Computed values

With a dielectric-dependent hybrid + SOC, we obtain for SrZrO3/Ba0.5Sr0.5Zr0.5Hf0.5O3 on a (001) La0.5Bi0.5LuO3 substrate a hole barrier from the first layer into the second of -0.0943 eV, a computed first layer's gap of 5.86 eV and a computed second layer's gap of 5.71 eV.

Calculations on β-Al0.75In0.25GaO3/β-(Al0.125Ga0.875)2O3 on a (−201) β-Ga2O3 substrate with a dielectric-dependent hybrid + SOC (remark: this method failed a lab check: barrier for holes) yield a hole barrier from the first layer into the second of 0.0928 eV.

With HSE06 + SOC, we obtain for CdMgS (Cd fraction 0.0625)/Ge on a (110) GaAs substrate a hole barrier from the first layer into the second of -3.13 eV, a computed first layer's gap of 4.26 eV and a computed second layer's gap of 0.711 eV.

With HSE06 + SOC, we obtain for AlGaN (Al fraction 0.6875)/AlGaN (Al fraction 0.3125) on a (0001) GaN substrate (remark: this method failed a lab check: barrier for holes) a hole barrier from the first layer into the second of -0.176 eV.

Calculations on KSbO3/CaHf0.5Ti0.5O3 on a (001) LaGaO3 substrate with a dielectric-dependent hybrid + SOC yield a hole barrier from the first layer into the second of -0.410 eV, a computed first layer's gap of 1.60 eV and a computed second layer's gap of 4.92 eV.

Calculations on GaN/AlGaN (Al fraction 0.25) on a (10−10) GaN substrate with HSE06 + SOC (remark: this method failed a lab check: barrier for holes) yield a hole barrier from the first layer into the second of 0.155 eV.

Calculations on SrSn0.75Ge0.25O3/LaAlO3 on NdGaO3(001) with a dielectric-dependent hybrid + SOC yield a hole barrier from the first layer into the second of -0.602 eV, a computed first layer's gap of 4.37 eV and a computed second layer's gap of 5.44 eV.

With a dielectric-dependent hybrid + SOC, we obtain for PbSn0.5Ti0.5O3/LaAl0.5Y0.5O3 on SrTiO3(001) a hole barrier from the first layer into the second of 1.17 eV, a computed first layer's gap of 3.08 eV and a computed second layer's gap of 6.82 eV.

With HSE06 + SOC, we obtain for InAs/Zn0.25Cd0.5Mg0.25Se on a (110) InAs substrate a hole barrier from the first layer into the second of 0.975 eV, a computed first layer's gap of 0.300 eV and a computed second layer's gap of 1.82 eV.

Calculations on CaZrO3/Ca0.5Pb0.5SnO3 on a (001) SrTiO3 substrate with a dielectric-dependent hybrid + SOC yield a hole barrier from the first layer into the second of -1.17 eV, a computed first layer's gap of 6.23 eV and a computed second layer's gap of 3.51 eV.

With a dielectric-dependent hybrid + SOC, we obtain for β-(Al0.75In0.25)2O3/β-AlIn0.5Ga0.5O3 on a (010) β-AlIn0.5Ga0.5O3 substrate (remark: this method failed a lab check: barrier for holes) a hole barrier from the first layer into the second of -0.160 eV.

Calculations on CdZnO (Cd fraction 0.125)/ZnO on a (0001) ZnO substrate with HSE06 + SOC (remark: this method failed a lab check: barrier for holes) yield a hole barrier from the first layer into the second of 0.0751 eV.